Simulation summary

Within HSE06, Au1 Na1 Te2 in C2/m (+2% biaxial strain in the (001) plane, other dimensions held) is found to have a calculated E_gap of 0.00 eV. SnReS4 in C2/m (at 2 GPa) was studied in r2SCAN+rVV10 (remark: doubtful: the run may have ended in a false, metastable or unconverged electronic or spin state), where its magnetic moment per atom equals 0.16 Bohr magnetons per atom. Mn2 Se6 Ti1 in P-3m1 (on the lattice of TiMn2S6) was studied in HSE06, where its density of electronic states g(E) within roughly 0.2 eV on either side of the Fermi level equals 0.261 states/eV per atom, its spin polarization near the Fermi level equals 67.08 % and its largest local spin magnetic moment μ_spin equals 3.489 μB. Within mBEEF, Pt2 Ta3 Ti1 W2 in I4mm is found to have a density of electronic states g(E) within roughly 0.2 eV on either side of the Fermi level of 0.725 states/eV per atom. Ba2 Ca1 O6 Se1 in Fm-3m was studied in HSEsol, where its calculated E_gap equals 4.60 eV. Within HSE06, Bi3 Sb1 Te6 in R3m (on the lattice of Bi3AsTe6) is found to have a calculated E_gap of 0.65 eV. Within PBEsol, Ir2NiSn in P4/mmm is found to have a formation energy from the elements of -0.04 eV/atom. Al4 Cu1 O8 Zn1 in F-43m (at 4 GPa) was studied in PBEsol, where its density of electronic states g(E) within roughly 0.4 eV on either side of the Fermi level equals 0.243 states/eV per atom, its spin polarization near the Fermi level equals -78.03 % and its largest local spin magnetic moment μ_spin equals 0.606 μB. MnIr4Al5 in P4/mmm (on the lattice of MnCo4Al5) was studied in PBEsol+DMFT, where its largest long-lived d-shell local moment in the paramagnetic state equals 0.911 μB, its largest instantaneous d-shell moment m_inst equals 1.962 μB and its QP mass enhancement equals 1.866. Within PBEsol, PbWO4 in I41/amd is found to have an electron effective mass m* of 0.89 mₑ. Within SevenNet-0 (machine-learned potential), Fe2 Mn1 Sn1 in P4/mmm (remark: doubtful: it relaxed to a cell whose proportions differ from the given one's by over 8%) is found to have a VRH shear modulus G of 15.13 GPa, a Hill Young's modulus EH of 43.57 GPa, a maximum zone-centre phonon frequency ω_max of the modelled cell of 234.7 cm-1, a νH of 0.440, a vL (polycrystal) of 4.043 km/s and a transverse acoustic velocity vT in polycrystalline form of 1.325 km/s. Lu1 Mg2 O6 Sb1 in R3 (on the lattice of Mg2ScSbO6) was studied in PBEsol, where its K0 equals 181 GPa. Within SevenNet-0+D3(BJ) (machine-learned potential), C12H32N2S9 in C2 is found to have a volume per atom of 10.7 A^3/atom. Nb2VS2Se4 in P3m1 was studied in r2SCAN+D3(BJ), where its density of electronic states g(E) within roughly 0.2 eV on either side of the Fermi level equals 0.650 states/eV per atom, its spin polarization near the Fermi level equals 11.30 % and its largest local spin magnetic moment μ_spin equals 1.192 μB. Within LDA, Au1 Fe1 Hf1 Si2 in I-4m2 is found to have a density of electronic states g(E) within roughly 0.2 eV on either side of the Fermi level of 0.599 states/eV per atom. Within vdW-DF3-opt1, C5H5N3O in P-1 (at 4 GPa) is found to have a calculated direct gap Eg,dir of 1.945 eV.